DFT results

Rb2 Si1 Te5 (space group #140) | hybrid DFT (HSE06) | calculated band gap: 1.32 eV
Y2ZrN (space group Immm) | DFT (r2SCAN) | elongation of the equilibrium shape: 1.05 | flatness of the equilibrium shape: 1.355 | share of the equilibrium shape on its main form of face: 25 % | mean surface energy of the equilibrium shape: 1.30 J/m² | formation energy of a 5 nm particle: -0.682 eV per atom | sphericity of the equilibrium shape: 0.92
Pd1 Sn6 Sr2 (space group #164), (11-20) surface | DFT (r2SCAN) | work function: 3.62 eV
Rh3 Sb2 Sr1 (space group #12), (100) surface | DFT (r2SCAN) | surface energy: 1.04 J/m2